Computed values

amorphous indium gallium oxide with an atomic In:Ga ratio of 1:5, O atom (bonded to 1 In and 2 Ga; to 1 In and 3 Ga without the defect; 2.95 Å from the defect) at interstitial H (charge -1; as a hydroxyl; nearest metals Ga at 2.2 Å, Ga at 2.3 Å, In at 2.7 Å, Ga at 3.3 Å and Ga at 3.6 Å)
functional: LAK on r2SCAN geometries
remark: such values missed their lab check; a learned potential made the glass; the structure isn't a minimum in HSE06; it may ionize in a larger cell; metals trap two of the electrons, and in HSE06 such forms are almost never as stable as charge +1
¹⁷O quadrupolar coupling constant C_Q: 4.95 MHz

rutile GeO₂ (P42/mnm) doped with Sn on 4.17% of the Ge sites (1.5×10²¹ cm⁻³), periodic neutral impurities, r2SCAN lattice of the undoped host, spin-orbit coupling neglected
functional: r²SCAN
remark: not checked against measurements
conduction-band velocity normalised to the undoped value, after correction for supercell folding, at the energy to which one electron per dopant would fill the band: 0.99
conduction-band unfolding weight at the nominal Fermi energy for one electron per impurity: 99 %
projection of the conduction band onto Sn atoms at the Fermi energy for one electron per dopant atom: 1.3 %
replaced-atom character of the undoped conduction band at the energy corresponding to a filling of one electron per dopant: 2.3 %

tetragonal lead titanate, substitutional rhodium on the lead site (Rh_{Pb}), using elemental reference phases for the atomic chemical potentials
functional: r2SCAN with HSE06 band edges
remark: not checked against measurements
formation energy with the Fermi level at midgap: 2.60 eV
stable charge state q at midgap E_F: -1 e

aqueous conversion of [Y(C2H4O7P2)(H2O)4]⁻ (capped trigonal prismatic, singlet, ligand bound by 3 phosphoryl O, protonated at alcohol O) to [Y(C2H5O7P2)(OH)(H2O)6]⁻ (dodecahedral, singlet, ligand bound by 1 phosphoryl O, protonated at alcohol O and phosphoryl O), balanced by liquid water; ligand, in any protonation state: 1-hydroxyethane-1,1-diphosphonate
functional: LC-ωPBE-D3(BJ)/SMD//B3LYP-D4 with no outer waters
remark: not checked against measurements
standard Gibbs energy change (ΔG°, 25 °C): 53.5 kJ mol⁻¹

zb Al₀.₇₅Sc₀.₂₅N with 4.17% anion substitution by P, no applied stress, one SQS realization with cell contents Al₃₆Sc₁₂P₂N₄₆
functional: HSE06 on r2SCAN+rVV10 geometries
remark: not checked against measurements
ΔE relative to wurtzite: 104.9 meV per formula unit

the gas-phase protolysis Hf(N(CH3)2)3Cp + CH3OH → Hf(N(CH3)2)2(CH3O)Cp + HN(CH3)2
functional: ωB97X-D3(BJ)
entropy of activation at 298 K and 1 bar (singlet pathway, from separated reactants): -196.0 J/(mol K)
ΔZPE‡ (singlet, relative to separated reactants): 2.5 kJ mol⁻¹

CH₃CH₂OH* dissociation to CH₃CHOH* and H* on the Ir(111) surface with 1.9 preadsorbed EtCp ligands per nm², 1.61 nm² surface supercell
functional: harmonic transition-state theory on rev-vdW-DF2
remark: this method missed its lab check on clean surfaces' barriers
log10 of the forward rate constant in s⁻¹ at 200 °C: 6.3
log10 of the forward rate constant in s⁻¹ at 300 °C: 7.3
log10 of the forward rate constant in s⁻¹ at 400 °C: 8.1
log10 k_b (s⁻¹ per site, unit coverages) at 300 °C: 7.8

SiO₂ on (110) silicon, Si atom (bonded to 2 O at 1.60 to 1.61 Å, 1 Cl at 2.03 Å and 1 Si at 2.32 Å; bonded to the added Cl; 1.3 Å into the amorphous SiO2 from the interface) at a Si dangling bond (backed by two O and one Si) with added Cl (charge 0; 1.8 Å into the amorphous SiO2 from the interface) in a stack
functional: PBEsol ΔSCF on HSE06 geometries
remark: atoms' shifts narrowly missed their lab check; one small model of the interface; the frozen core made Si's shifts 12% too large in test molecules
defect-induced shift in the Si 2p binding energy of the same atom: 0.57 eV
contribution of initial-state effects to the silicon 2p XPS shift compared with the same atom without the defect: 0.61 eV
final-state (screening) contribution to the Si 2p binding energy shift relative to the same atom in the defect-free structure: -0.04 eV

the reaction HCOOH* → CHOH* + O* on Mo(110) precovered with 4.5 N(CH3)2 per nm², 1.12 nm² cell
functional: RPBE//rev-vdW-DF2
remark: not checked against measurements; the layer rearranges into a higher form than its reference, and a lower one may exist
reaction energy with each species adsorbed separately: -1.30 eV

monoclinic zirconia, substitutional lead on the zirconium site (Pb_{Zr}), total magnetic moment 0 μB for q = 0 and 1 μB for q = -1
functional: DD-r2SCAN
remark: one charge is never the lowest (negative U)
mass-weighted displacement ΔQ between charge states 0 and -1: 1.72 amu^½ Å
largest shift in atomic position between the relaxed 0 and -1 charge states: 0.16 Å

a-Ru₃₀Al₄₅C₂₅, quenched from the melt
functional: LDA on PBEsol geometries
remark: some light atoms bonded to each other; not fully relaxed; a learned potential made the glass
D(E_F): 0.33 states/(eV atom)

Al(C₂H₅)Cl₂ adsorbate on D0₂₃-type ZrAl₃(110), Al termination
functional: optB88-vdW//rev-vdW-DF2
remark: the same calculation in rev-vdW-DF2 missed its lab check
adsorbate binding energy (negative = attractive): -2.00 eV
formation energy (reference phases: Al(s), CH₄(g), HCl(g), H₂(g)): -3.01 eV

dissociative electron attachment to gas-phase WCl₂Br₃ yielding Cl⁻ and WClBr₃
functional: CCSD(T)//ωB97X-D3(BJ)
remark: not checked against measurements; some of this molecule's thresholds have a large triples correction
thermochemical onset at 0 K: -0.87 eV

bare Ag(111) surface, ordered monolayer of the amine C4H11N (R-NH2 → RNH2*, R = butyl)
functional: rev-vdW-DF2
remark: not checked against measurements; a small difference, which magnifies errors; at one density or more, not every molecule is bonded to the surface
energy change per molecule added on taking the packing density from 3.97 to 4.63 per nm² (negative if energy is released): 0.0 eV
energy change per molecule added on taking the packing density from 4.63 to 5.56 per nm² (negative if energy is released): -1.4 eV

the gas-phase dissociative ionization e⁻ + SnMe3(NiPr2) → SnMe3 + NiPr2⁺ (rearranged) + 2 e⁻
functional: ωB97M-V//ωB97X-D3(BJ)
remark: not checked against measurements
thermochemical onset at 0 K: 7.28 eV

aqueous reaction in which F⁻ breaks the Ge-Ge bond of the Ge model cluster GeH₂(GeH₃)-GeH₃, 2 additional explicit water molecules, 1 M etchant, direct pathway without adduct formation
functional: ωB97M-V/C-PCM//B3LYP-D4
remark: this method missed its lab check; no saddle was found, so a constrained structure stands in for it
ΔG‡(TS2) with respect to the separated reactants for Ge–O bond formation at 25 °C: 132.1 kJ mol⁻¹

a Ga vacancy near the interface of HfO2 on GaAs(110), 1.1 Å into the GaAs from interface 2, the lower (110) face of GaAs against HfO2, at a site bonded to 3 As + 1 O
functional: TASK
remark: one site in one model; includes a wider rearrangement of the stack; the defect moves or rebonds away from this site; not converged with the cell's size; the same calculation in HSE06 missed its lab check
defect transition level (-1/-3) above E_V of GaAs: 0.59 eV

BN (F-43m), Cu on B's site, net spin 1 μB at charge -1 and 0 μB at charge -2
functional: DD-r2SCAN
remark: such barriers missed their lab check, and real ones can be far lower
classical electron capture barrier at charge -1 from the configuration coordinate diagram: 2.17 eV
Marcus activation energy for electron capture by the defect in charge state -1: 2.13 eV

amorphous In-Ga-Zn oxide (In:Ga:Zn = 5:1:6), Zn atom (neighbours O at 1.98, 1.99 and 2.04 Å; H at 1.72 Å; nearest metal Zn at 2.95 Å; 1.72 Å from the defect) at an O vacancy holding one H (charge 0; as H on metal; the missing O was bonded to 1 In, 1 Ga and 2 Zn; nearest metals Ga at 1.6 Å, In at 2.0 Å, Zn at 2.6 Å, Zn at 2.7 Å and Zn at 2.7 Å)
functional: HSE06 on r2SCAN geometries
remark: a learned potential made the glass; it may ionize in a larger cell; this form is never the stable one in HSE06
s contribution to the local spin moment in the PAW sphere: 0.007 electrons
p-orbital spin population in the atom's PAW sphere: 0.010 electrons
d-projected spin population within the atomic PAW sphere: 0.003 electrons

amorphous indium zinc oxide with an atomic In:Zn ratio of 1:2, O atom (bonded to 3 Zn; 3.15 Å from the defect) at interstitial H (charge -1; as H on metal; nearest metals Zn at 1.8 Å, In at 2.0 Å, In at 2.1 Å, Zn at 2.9 Å and Zn at 2.9 Å)
functional: HSE06 on r2SCAN geometries
remark: such values missed their lab check; a learned potential made the glass; usually not the lowest form at this charge; includes a lasting rearrangement of the glass
¹⁷O quadrupolar coupling constant C_Q: 4.05 MHz

amorphous gallium zinc oxide with an atomic Ga:Zn ratio of 2:1, O atom (bonded to 1 Ga and 3 Zn; 2.80 Å from the defect) at interstitial H (charge -1; as H on metal; nearest metals Ga at 1.5 Å, Ga at 2.6 Å, Ga at 2.8 Å, Ga at 3.1 Å and Zn at 3.1 Å)
functional: r²SCAN
remark: not checked against measurements; a learned potential made the glass; usually not the lowest form at this charge; includes a lasting rearrangement of the glass; without the cell's charged background, about 0.2 eV higher per unit of positive charge; with the core hole its sign may differ
ΔE_B(O 1s, initial state) with respect to the pristine-film O average: 0.24 eV
initial-state ΔBE(O 1s) vs. the same atom without the defect: -0.17 eV

the reaction Rh(acac)(cod)* → Rh(acac)* + cod* on Rh(211) precovered with 5.6 CH3 per nm², 1.78 nm² cell, acac: acetylacetonate, cod: 1,5-cyclooctadiene
functional: harmonic transition-state theory on RPBE//rev-vdW-DF2
remark: the layer rearranges into a higher form than its reference, and a lower one may exist; a lower path may have been missed; DFT didn't follow the whole path; may be too fast, as any rise to the separated fragments isn't counted; the reactant is unbound in this method, so this means little
log10 of the forward rate constant in s⁻¹ at 200 °C: -18.1
log10 of the forward rate constant in s⁻¹ at 300 °C: -12.8
log10 of the forward rate constant in s⁻¹ at 400 °C: -9.0

sapphire (alumina), pair made of an aluminum vacancy defect and substitutional hafnium on the aluminum site (Vac_{Al}–Hf_{Al}), charge -3, spin 1/2, about C1 symmetry, nucleus: Al with 6 O at 1.81 to 2.03 Å, 3.57 Å from the atom with the most spin
functional: HSE
remark: the sign means little, as η is near 1
²⁷Al nuclear quadrupole coupling constant (NQCC): -4.81 MHz
asymmetry parameter η: 0.90

β-ZrF₄ (100) surface, reaction Zr(acnac)* + F* + Hacnac(g) → Zr(acnac)2* + HF(g) (acnac = 4-iminopent-2-en-2-olate) at a top Zr atom (originally bonded to 6 F), surface unit cell of 1.54 nm²
functional: rev-vdW-DF2//r2SCAN+rVV10
remark: not checked against measurements; a state may be metastable; crowded by its periodic images
ligand uptake energy (negative = exothermic): 0.49 eV